Q: What does DFT-r2SCAN give for Sn at the Ir(111)/β-Si3N4(0001) coincidence interface (one solute per 1.60 nm² of interface, lattice-matched at 25:3 surface cells with a 30° twist, mismatch strain of 3.2% and 3.2% taken up by Si3N4) (remark: not checked against measurements; an idealized interface, with no sites tried inside the Si3N4; the fracture surfaces are metastable; includes a transfer of charge that parted faces wouldn't have)?
A: The ΔE_seg^s, bulk Ir substitutional site → Si3N4 fracture surface (negative if segregation is favored) is -0.93 eV.

Q: What does DFT-r2SCAN give for Al at the coincidence interface of Ir(111) with N-terminated WC-type TaN(0001) (one solute atom per 1.02 nm², matched at 16:13 surface cells, rotated by 13.9°, TaN strained by 2.7% and 2.7%) (remark: not checked against measurements; an idealized interface, with no sites tried inside the TaN; the fracture surfaces are metastable)?
A: The ΔE_seg^s, bulk Ir substitutional site → TaN fracture surface (negative if segregation is favored) is -0.24 eV.